First-principles data

| formula | space group | system | functional | remark | result | measured |
|---|---|---|---|---|---|---|
| simple cubic As | - | - | DFT (PBEsol) | - | volumetric mass density 6.343 g/cm3; average nearest-neighbor distance ⟨d$_{NN}$⟩ 2.697 angstrom; cell parameter a 2.697 angstrom; mean distance between the arsenic site and the 6 closest atoms 2.697 angstrom | As (α, rhombohedral, R-3m): density 5.778 g/cm³ |
| Ga$_{3}$Sb$_{2}$As | #156 | (0001) in-plane biaxial strain of -1.5% | DFT (PBEsol) | - | D(E) averaged from about 0.2 eV below to about 0.2 eV above E$_{F}$ 0.026 states/eV per atom; total energy per atom referenced to zero strain 5.117 meV per atom; mean in-plane stress (negative in compression) -2.004 GPa | - |
| CdCl2 | - | sheet, +1% biaxial strain in its plane | DFT (PBEsol) | - | ionization energy 7.97 eV | - |
| Co-Fe compound Co$_{3}$Fe$_{5}$ | #35 | at 12 gigapascals | DFT (PBEsol) | - | cell parameter a 2.737 angstrom; cell length b 3.884 angstrom; c lattice constant 15.51 angstrom; volumetric mass density 9.183 g/cm3; average nearest-neighbor distance ⟨d$_{NN}$⟩ 2.371 angstrom; mean distance between the cobalt site and the 8 closest atoms 2.373 angstrom | - |
| thorium antimonide (ThSb$_{2}$) | #129 | (110) in-plane biaxial strain of +0.75% | DFT (PBEsol) | without LO-TO splitting | highest Γ-point phonon frequency 146 cm-1 | - |
| copper zinc oxide (Cu$_{2}$Zn$_{3}$O$_{5}$) | #160 | - | MACE-MPA-0 (machine-learned potential) | - | arithmetic mean of the Voigt and Reuss shear moduli 25.62 GPa; polycrystalline Young's modulus (Hill) 72.03 GPa; c$_{11}$ 186.3 GPa; c$_{12}$ 111.5 GPa; c$_{13}$ 90.95 GPa; c$_{33}$ 185.0 GPa | - |
| Ag-Ni-Pd-Sn compound AgNiPdSn | #156 | - | revPBE | - | mean atomic volume 17.9 Å^3/atom | - |
| CaFeO2 | P4/mmm | - | CHGNet 0.3.0 (machine-learned potential) | - | compression modulus 83 GPa | - |
| lead titanium niobium oxide (Pb$_{2}$TiNbO$_{6}$) | #123 | - | PW91 | doubtful: the k-mesh, or the interpolation on it, may be too coarse | D(E) averaged from about 0.2 eV below to about 0.2 eV above E$_{F}$ 0.237 states/eV per atom | - |
| Ru-Co-Al compound RuCoAl$_{2}$ | #107 | - | DFT (PBE) | - | D(E) averaged from about 0.4 eV below to about 0.4 eV above E$_{F}$ 0.523 states/eV per atom | - |
| L12 NbRu$_{3}$ | #221 | at 10 gigapascals | r2SCAN+rVV10 | - | mean atomic volume 14.0 Å^3/atom | - |
| chromium manganese germanide (CrMnGe) | #46 | - | DFT (PBE) | - | cell parameter a 7.129 angstrom; cell length b 10.77 angstrom; c lattice constant 6.325 angstrom | - |
| β-SbO$_{2}$ | - | - | hybrid DFT (HSE06) | - | calculated E$_{g}$ 3.46 eV | SbO2 (phase not stated): optical gap 2.95 eV (UV spectroscopy) |
| Ta2Nb2ZrWN6 | P-6 | on the lattice of Ta2Nb2MoWN6 | DFT (LDA) | - | D(E) averaged from about 0.4 eV below to about 0.4 eV above E$_{F}$ 0.131 states/eV per atom | - |
| cadmium tungsten carbide (Cd$_{2}$WC$_{2}$) | #44 | - | DFT (PBEsol) | - | mean atomic volume 18.4 Å^3/atom | - |
| cadmium vanadium oxide (CdV$_{2}$O$_{6}$) | #225 | - | DFT (PBEsol) | doubtful: the gap is so narrow that the bands may be crossed or inverted | calculated E$_{g}$ 0.05 eV | - |
| tungsten niobium vanadium silicide (WNbVSi$_{6}$) | #3 | ε_[001] = -2.4%, uniaxial | DFT (PBE) | - | distance from Nb to its farthest first-shell neighbor 2.705 angstrom; mean lateral strain ε$_{lat}$ 0.434 % | - |
| CoAg | P-6m2 | - | DFT (PBEsol) | - | D(E) averaged from about 0.2 eV below to about 0.2 eV above E$_{F}$ 1.181 states/eV per atom; ⟨v$_{F}$⟩ 2.987 10⁵ m/s; DOS spin polarization near E$_{F}$ -74.39 %; highest spin magnetic moment among all atomic sites 1.805 μ_B | - |
| Sr2HfTiO6 | Pmm2 | +3% biaxial strain in the (001) plane | DFT (PBE) | - | CBM effective mass 1.05 m_0 | - |
| MnPtTe2 | Pmma | +1% uniaxial strain along [100] | DFT (PBE) | - | D(E) averaged from about 0.2 eV below to about 0.2 eV above E$_{F}$ 0.686 states/eV per atom; DOS spin polarization near E$_{F}$ -16.44 %; highest spin magnetic moment among all atomic sites 3.066 μ_B | - |
| Al2GeSiO7 | Cm | -2.25% biaxial strain in the (001) plane, other dimensions held | HSE06@PBE | - | calculated E$_{g}$ 5.89 eV | - |
| In$_{7}$P$_{5}$As$_{2}$ | #5 | C2 ordering, 52% unlike pairs | DFT (PBEsol) | - | formation energy from the elements -0.20 eV per atom | - |
| YSc2Al2N5 | R3m | - | DFT (r2SCAN) | - | mean atomic volume 10.8 Å^3/atom | - |
| Hg$_{4}$SeTe$_{3}$ | #121 | - | DFT (PBEsol) | - | mean atomic volume 33.1 Å^3/atom | - |